Simulation summary

Formula, Case, Method, Remark, Result
Si(100)-(2×1) with the dangling bond of every dimer atom saturated by one F, "Si atom (in H8NSi3; bonded to 3 H and N; one of 2 alike) of reacted trisilylamine (split into FH8NSi3 (with F from the slab, with no bond to the surface) and H (on Si)), at a coverage of 0.85/nm²", r2SCAN+rVV10, other products may be lower, shortest Si-H bond distance 1.48 angstrom; longest Si–H bond length 1.49 angstrom; internuclear distance of the silicon-nitrogen bond 1.75 angstrom; height above the topmost non-hydrogen atom of the adsorbate-free surface 2.0 angstrom
F-terminated m-HfO2(-111) (18.3 F nm⁻²), "Si atom (bonded to 2 H and 2 N) of intact adsorbed SiH2(NHtBu)2, at a coverage of 0.76/nm²", r2SCAN+rVV10, "the surface is metastable, as it has a lower form; a bond of the surface opens", shortest Si-H bond distance 1.48 angstrom; longest Si–H bond length 1.57 angstrom; shortest Si-N bond distance 1.68 angstrom; longest Si–N bond length 1.70 angstrom; height above the topmost non-hydrogen atom of the adsorbate-free surface 1.3 angstrom